{"compound": "amorphous gallium-zinc oxide (2:1 Ga:Zn)", "system": "Zn atom (bonded to 5 O; 3.62 Å from the defect) at interstitial H (charge +1; as a hydroxyl; nearest metals Ga at 2.5 Å, Ga at 2.6 Å, Ga at 2.7 Å, Zn at 2.9 Å and Ga at 2.9 Å)", "method": "HSE06 on r2SCAN geometries", "remark": "such values missed their lab check; a learned potential made the glass; includes a lasting rearrangement of the glass; the sign means little, as η is near 1", "⁶⁷Zn quadrupolar coupling constant C_Q [MHz]": -25.9}
{"compound": "amorphous gallium-zinc oxide (1:5 Ga:Zn)", "system": "Zn atom (bonded to 4 O; 3.88 Å from the defect) (the higher in coupling of 2 such) at an O vacancy (charge 0; the missing O was bonded to 4 Zn; nearest metals Zn at 1.5 Å, Zn at 1.5 Å, Zn at 1.9 Å, Zn at 2.4 Å and Zn at 3.4 Å)", "method": "LAK on r2SCAN geometries", "remark": "such values missed their lab check; a learned potential made the glass", "⁶⁷Zn quadrupolar coupling constant C_Q [MHz]": 17.1}
{"compound": "amorphous gallium-zinc oxide (1:1 Ga:Zn)", "system": "Zn atom (bonded to 4 O at 1.93 to 2.06 Å), defect-free quenched configuration #6", "method": "HSE06 on r2SCAN geometries", "remark": "such values missed their lab check; a learned potential made the glass", "⁶⁷Zn quadrupolar coupling constant C_Q [MHz]": -18.3}
{"compound": "a-InGaZnO (In:Ga:Zn = 5:1:6)", "system": "Zn atom (bonded to 4 O; 2.19 Å from the defect) at an O vacancy holding one H (charge +1; as H on metal; the missing O was bonded to 4 Zn; nearest metals Zn at 1.9 Å, Zn at 1.9 Å, Zn at 1.9 Å, Zn at 2.2 Å and Ga at 3.4 Å)", "method": "LAK on r2SCAN geometries", "remark": "such values missed their lab check; a learned potential made the glass", "⁶⁷Zn quadrupolar coupling constant C_Q [MHz]": 35.0}
{"compound": "a-InGaZnO (In:Ga:Zn = 1:4:1)", "system": "Zn atom (bonded to 4 O at 1.94 to 2.17 Å), defect-free quenched configuration #4", "method": "DFT (r2SCAN)", "remark": "such values missed their lab check; a learned potential made the glass", "⁶⁷Zn quadrupolar coupling constant C_Q [MHz]": 20.8, "electric field gradient asymmetry parameter": 0.65}
{"compound": "amorphous indium-zinc oxide (1:3 In:Zn)", "system": "Zn atom (bonded to 4 O; 3.81 Å from the defect) at an O vacancy (charge 0; the missing O was bonded to 1 In and 3 Zn; nearest metals Zn at 1.5 Å, Zn at 1.5 Å, In at 2.1 Å, Zn at 2.5 Å and Zn at 3.0 Å)", "method": "HSE06 on r2SCAN geometries", "remark": "such values missed their lab check; a learned potential made the glass; it may ionize in a larger cell", "⁶⁷Zn quadrupolar coupling constant C_Q [MHz]": -23.4}
{"compound": "amorphous In-Zn oxide (In:Zn = 2:1)", "system": "Zn atom (bonded to 3 O and 1 H; to 4 O without the defect; 1.75 Å from the defect) at two interstitial H from a split H2 (charge 0; as one H on metal and a hydroxyl; the metals nearest to either H are Zn at 1.6 Å, Zn at 1.7 Å, In at 2.6 Å, Zn at 2.6 Å and In at 2.6 Å)", "method": "HSE06 on r2SCAN geometries", "remark": "such values missed their lab check; a learned potential made the glass; the sign means little, as η is near 1", "⁶⁷Zn quadrupolar coupling constant C_Q [MHz]": -15.8}
{"compound": "a-InGaZnO (In:Ga:Zn = 2:1:3)", "system": "Zn atom (bonded to 4 O at 1.93 to 2.07 Å), defect-free quenched configuration #3", "method": "DFT (r2SCAN)", "remark": "such values missed their lab check; a learned potential made the glass", "⁶⁷Zn quadrupolar coupling constant C_Q [MHz]": 13.4, "electric field gradient asymmetry parameter": 0.73}